First-principles data

Formula & Space group & System & Method & Remark & Result \\
\hline
Ba₂TiSnSe₆ & No. 225 & - & MACE-MPA-0 (machine-learned potential) & - & shear modulus (Hill average) 14.50 GPa; Young's modulus (Hill average) 38.84 GPa; elastic constant C11 65.60 GPa; elastic constant C12 27.56 GPa; elastic constant C44 12.08 GPa; Poisson's ratio (Hill average) 0.339 \\
ordered ZrHf₀.₅Ti₁.₅O & No. 44 & - & MACE-MPA-0 (machine-learned potential) & - & shear modulus (Hill average) 58.43 GPa; Young's modulus (Hill average) 153.8 GPa; highest zone-centre vibration of the computed cell 428.9 cm⁻¹; energy of mixing from ZrTi2O and ZrHf2O in the Cmmm structure 8.705 meV/atom; Poisson's ratio (Hill average) 0.316; longitudinal speed of sound in a polycrystal 5.516 km/s \\
MgScHf & No. 156 & - & PET-MAD-S 1.6 (machine-learned potential) & - & shear modulus (Hill average) 23.85 GPa; Young's modulus (Hill average) 62.57 GPa; elastic constant C11 108.6 GPa; elastic constant C12 38.52 GPa; elastic constant C13 22.40 GPa; elastic constant C33 115.5 GPa \\
CdAl₂SnO₆ & No. 164 & - & rVV10 & - & shear modulus (Hill average) 49.73 GPa; Young's modulus (Hill average) 127.5 GPa; elastic constant C11 250.4 GPa; elastic constant C12 106.0 GPa; elastic constant C13 80.28 GPa; elastic constant C33 72.86 GPa \\
ordered BeHg₂Te₀.₅Se₂.₅ & No. 8 & - & MACE-MPA-0+D3(BJ) (machine-learned potential) & - & shear modulus (Hill average) 18.14 GPa; Young's modulus (Hill average) 49.19 GPa; highest zone-centre vibration of the computed cell 490.4 cm⁻¹; energy of mixing from BeHg2Te3 and BeHg2Se3 in the Cmc21 structure 11.58 meV/atom; Poisson's ratio (Hill average) 0.356; longitudinal speed of sound in a polycrystal 3.320 km/s \\
ordered BeZnSe₁.₅S₀.₅ & No. 8 & - & PET-MAD-S 1.6+D3(BJ) (machine-learned potential) & - & shear modulus (Hill average) 44.07 GPa; Young's modulus (Hill average) 110.6 GPa; highest zone-centre vibration of the computed cell 549.1 cm⁻¹; energy of mixing from BeZnSe2 and BeZnS2 in the Cm structure 13.41 meV/atom; Poisson's ratio (Hill average) 0.255; longitudinal speed of sound in a polycrystal 5.375 km/s \\
Pt4Al3GaGe4 & P-43m & - & PET-MAD-S 1.6 (machine-learned potential) & - & shear modulus (Hill average) 24.71 GPa; Young's modulus (Hill average) 69.28 GPa; highest zone-centre vibration of the computed cell 280.8 cm⁻¹; energy of mixing from PtAlGe and PtGaGe in the F-43m structure 0.099 meV/atom; Poisson's ratio (Hill average) 0.402; longitudinal speed of sound in a polycrystal 3.938 km/s \\
CrAu5 & P2/m & - & MACE-MPA-0 (machine-learned potential) & not the ground state & shear modulus (Hill average) 26.64 GPa; Young's modulus (Hill average) 74.88 GPa; Poisson's ratio (Hill average) 0.406; longitudinal speed of sound in a polycrystal 3.221 km/s; transverse speed of sound in a polycrystal 1.284 km/s; elastic Debye temperature 166.0 K \\
LaNi₂BiC & No. 63 & - & MACE-MPA-0 (machine-learned potential) & - & shear modulus (Hill average) 27.81 GPa; Young's modulus (Hill average) 74.01 GPa; Poisson's ratio (Hill average) 0.331; longitudinal speed of sound in a polycrystal 3.578 km/s; transverse speed of sound in a polycrystal 1.799 km/s; elastic Debye temperature 227.3 K \\
Tl₂PbBr₂I₂ & No. 12 & - & PBEsol & - & shear modulus (Hill average) 6.07 GPa; Young's modulus (Hill average) 16.26 GPa; highest zone-centre vibration of the computed cell 118.9 cm⁻¹; Poisson's ratio (Hill average) 0.339; longitudinal speed of sound in a polycrystal 1.947 km/s; transverse speed of sound in a polycrystal 0.962 km/s \\
Ga₂AsPS₆Se₂ & No. 1 & - & PET-OMAD-S (machine-learned potential) & - & shear modulus (Hill average) 14.08 GPa; Young's modulus (Hill average) 34.60 GPa; highest zone-centre vibration of the computed cell 536.8 cm⁻¹; Poisson's ratio (Hill average) 0.228; longitudinal speed of sound in a polycrystal 3.371 km/s; transverse speed of sound in a polycrystal 2.001 km/s \\
SrBrCl & F-43m & - & PBEsol & - & shear modulus (Hill average) 10.57 GPa; Young's modulus (Hill average) 28.77 GPa; highest zone-centre vibration of the computed cell 164.5 cm⁻¹; energy of mixing from SrCl2 and SrBr2 in the Fm-3m structure 16.67 meV/atom; Poisson's ratio (Hill average) 0.361; longitudinal speed of sound in a polycrystal 3.609 km/s \\
V4CN3 & P2/m & - & MACE-MPA-0 (machine-learned potential) & - & shear modulus (Hill average) 138.8 GPa; Young's modulus (Hill average) 361.6 GPa; Poisson's ratio (Hill average) 0.303; longitudinal speed of sound in a polycrystal 8.923 km/s; transverse speed of sound in a polycrystal 4.742 km/s; elastic Debye temperature 767.9 K \\
KBeSb & No. 194 & - & PET-OMAD-S+D3(BJ) (machine-learned potential) & - & shear modulus (Hill average) 29.59 GPa; Young's modulus (Hill average) 72.31 GPa; elastic constant C11 109.7 GPa; elastic constant C12 23.80 GPa; elastic constant C13 20.87 GPa; elastic constant C33 57.73 GPa \\
V₃Ag & No. 65 & - & PET-OMAD-S (machine-learned potential) & - & shear modulus (Hill average) 30.17 GPa; Young's modulus (Hill average) 85.15 GPa; Poisson's ratio (Hill average) 0.411; longitudinal speed of sound in a polycrystal 5.072 km/s; transverse speed of sound in a polycrystal 1.968 km/s; elastic Debye temperature 276.3 K \\
ordered CuIn₀.₅Al₀.₅Te₀.₅Se₁.₅ & No. 1 & - & MACE-MPA-0+D3(BJ) (machine-learned potential) & - & shear modulus (Hill average) 20.96 GPa; Young's modulus (Hill average) 56.39 GPa; Poisson's ratio (Hill average) 0.345; longitudinal speed of sound in a polycrystal 4.037 km/s; transverse speed of sound in a polycrystal 1.964 km/s; elastic Debye temperature 227.2 K \\
MgTiRhIn & F-43m & - & PET-OMAD-S (machine-learned potential) & - & shear modulus (Hill average) 31.92 GPa; Young's modulus (Hill average) 88.26 GPa; elastic constant C11 144.9 GPa; elastic constant C12 115.5 GPa; elastic constant C44 53.28 GPa; Poisson's ratio (Hill average) 0.383 \\
Al₃BP₂As₂ & No. 25 & - & PET-OMAD-S (machine-learned potential) & - & shear modulus (Hill average) 46.50 GPa; Young's modulus (Hill average) 118.3 GPa; Poisson's ratio (Hill average) 0.272; Vickers hardness (empirical estimate) 7.021 GPa; longitudinal speed of sound in a polycrystal 6.721 km/s; transverse speed of sound in a polycrystal 3.761 km/s \\
Cs₂SI₄Br₂ & No. 139 & - & PET-MAD-S 1.6 (machine-learned potential) & - & shear modulus (Hill average) 6.16 GPa; Young's modulus (Hill average) 15.57 GPa; elastic constant C11 21.66 GPa; elastic constant C12 4.53 GPa; elastic constant C13 7.56 GPa; elastic constant C33 16.60 GPa \\
chalcopyrite CuGaSe₂ & - & at 0.5 GPa & PET-OMAD-S (machine-learned potential) & - & shear modulus (Hill average) 27.29 GPa; Young's modulus (Hill average) 72.39 GPa; elastic constant C11 91.23 GPa; elastic constant C12 58.83 GPa; elastic constant C13 58.59 GPa; elastic constant C33 90.52 GPa \\
YScSi & P4/nmm & - & MACE-MPA-0 (machine-learned potential) & - & shear modulus (Hill average) 46.31 GPa; Young's modulus (Hill average) 113.4 GPa; elastic constant C11 116.7 GPa; elastic constant C12 50.40 GPa; elastic constant C13 36.35 GPa; elastic constant C33 136.7 GPa \\
ZrMo₃Ga₂C₂ & No. 156 & - & SevenNet-l3i5 (machine-learned potential) & - & shear modulus (Hill average) 59.50 GPa; Young's modulus (Hill average) 158.5 GPa; elastic constant C11 219.7 GPa; elastic constant C12 102.0 GPa; elastic constant C13 135.3 GPa; elastic constant C33 242.6 GPa \\
RbCuSe & No. 187 & - & vdW-DF & - & shear modulus (Hill average) 21.56 GPa; Young's modulus (Hill average) 53.41 GPa; elastic constant C11 72.74 GPa; elastic constant C12 24.40 GPa; elastic constant C13 15.59 GPa \\
HfAl₅ & No. 65 & - & PET-OMat-S (machine-learned potential) & doubtful: the cell is unstable against strain in DFT & shear modulus (Hill average) 41.91 GPa; Young's modulus (Hill average) 109.5 GPa; Poisson's ratio (Hill average) 0.307; longitudinal speed of sound in a polycrystal 5.428 km/s; transverse speed of sound in a polycrystal 2.865 km/s; elastic Debye temperature 370.9 K \\
Ga₃NPAs & No. 44 & - & r2SCAN & - & shear modulus (Hill average) 61.99 GPa; Young's modulus (Hill average) 154.7 GPa; Poisson's ratio (Hill average) 0.248; Vickers hardness (empirical estimate) 9.361 GPa; longitudinal speed of sound in a polycrystal 5.988 km/s \\
InAlBSb₃ & No. 8 & - & PET-MAD-S 1.6 (machine-learned potential) & - & shear modulus (Hill average) 33.50 GPa; Young's modulus (Hill average) 84.38 GPa; Poisson's ratio (Hill average) 0.260; Vickers hardness (empirical estimate) 5.058 GPa; longitudinal speed of sound in a polycrystal 4.380 km/s; transverse speed of sound in a polycrystal 2.496 km/s \\
Zn2LaPtGa & I4mm & - & PET-MAD-S 1.6 (machine-learned potential) & - & shear modulus (Hill average) 19.20 GPa; Young's modulus (Hill average) 53.83 GPa; elastic constant C11 128.7 GPa; elastic constant C12 57.09 GPa; elastic constant C13 83.74 GPa; elastic constant C33 121.3 GPa \\
Cu₂YGaSe₄ & No. 121 & - & N12 & - & shear modulus (Hill average) 12.29 GPa; Young's modulus (Hill average) 34.48 GPa; elastic constant C11 75.58 GPa; elastic constant C12 64.00 GPa; elastic constant C13 50.33 GPa \\
Li₂SrO₂ & No. 164 & - & PBEsol+D3 & - & shear modulus (Hill average) 61.52 GPa; Young's modulus (Hill average) 150.2 GPa; elastic constant C11 149.5 GPa; elastic constant C12 43.36 GPa; elastic constant C13 58.55 GPa \\
Cd₆TeS₅ & No. 1 & - & PET-OMat-S (machine-learned potential) & - & shear modulus (Hill average) 20.95 GPa; Young's modulus (Hill average) 55.77 GPa; highest zone-centre vibration of the computed cell 292.1 cm⁻¹; energy of mixing from CdTe and CdS in the P3121 structure 21.50 meV/atom; Poisson's ratio (Hill average) 0.331; longitudinal speed of sound in a polycrystal 3.911 km/s \\
ordered MoGe₀.₅Si₁.₅ & No. 123 & - & PET-OMAD-S (machine-learned potential) & - & shear modulus (Hill average) 150.6 GPa; Young's modulus (Hill average) 359.1 GPa; elastic constant C11 402.9 GPa; elastic constant C12 63.59 GPa; elastic constant C13 94.28 GPa; elastic constant C33 447.5 GPa \\
AgCoSeS & No. 8 & - & MACE-MPA-0+D3(BJ) (machine-learned potential) & - & shear modulus (Hill average) 16.30 GPa; Young's modulus (Hill average) 45.27 GPa; highest zone-centre vibration of the computed cell 309.9 cm⁻¹; Poisson's ratio (Hill average) 0.389; longitudinal speed of sound in a polycrystal 3.708 km/s; transverse speed of sound in a polycrystal 1.581 km/s \\